DFT results

[MS-PBEl] YNi2Cu4, thin (101)-oriented layer, slab thickness of about 8 Å, surface indexed in the ordered cell: density of states within about 0.2 eV of the Fermi level = 0.625 states/eV per atom
[PET-OMAD-S (machine-learned potential)] NbCoB2 (space group #62), (0 1 0) facet, 7.9 Å thick film: surface energy = 3.34 J/m2